Calculated properties

HSE06 predicts that a random alloy of Ba1.75Sr0.25SiO4 (space group Pnma) has a computed E_g^SOC of 6.41 eV and a computed bowing constant of the band gap of -0.13 eV.
HSE06 gives a chemically disordered alloy of Sc0.75In0.25NbO4 (space group P2/c) a computed E_g^SOC of 5.11 eV.
HSE06 predicts that a chemically disordered alloy of Hf0.25Zr0.75Se3 (space group P21/m) has a computed E_g^SOC of 0.99 eV, a computed lowest direct bandgap of 1.36 eV and a computed bowing constant of the band gap of -0.06 eV.
HSE06 gives a random alloy of MoS0.743Se1.257 (space group R3m) a computed E_g^SOC of 1.43 eV, a computed lowest direct bandgap of 1.99 eV and a computed bowing constant of the band gap of 0.00 eV.
HSE06 gives a chemically disordered alloy of Mg0.492Ca0.508S (space group Fm-3m) a computed E_g^SOC of 3.80 eV and a computed bowing constant of the band gap of -0.91 eV.
HSE06 gives a chemically disordered alloy of BaMo0.35W0.65O4 (space group I41/a) a computed E_g^SOC of 5.70 eV.
HSE06 gives a random alloy of Y6W0.5Te0.5O12 (space group R-3) a computed E_g^SOC of 4.51 eV.
HSE06 gives a chemically disordered alloy of MgSi0.375Ge0.625N2 (space group Pna21) a computed E_g^SOC of 4.75 eV, a computed lowest direct bandgap of 4.76 eV and a computed bowing constant of the band gap of 0.33 eV.
HSE06 predicts that a chemically disordered alloy of MgSi0.875Ge0.125N2 (space group Pna21) has a computed E_g^SOC of 5.35 eV, a computed lowest direct bandgap of 5.79 eV and a computed bowing constant of the band gap of 0.36 eV.
HSE06 predicts that a chemically disordered alloy of Sc1.5In0.5Ge2O7 (space group C2/m) has a computed E_g^SOC of 5.31 eV and a computed bowing constant of the band gap of 2.28 eV.
HSE06 gives a random alloy of CuGaTe0.75S1.25 (space group I-42d) a computed E_g^SOC of 1.44 eV.
HSE06 gives a chemically disordered alloy of Zr0.975Ge0.025O2 (space group P21/c) a computed E_g^SOC of 5.10 eV and a computed lowest direct bandgap of 5.16 eV.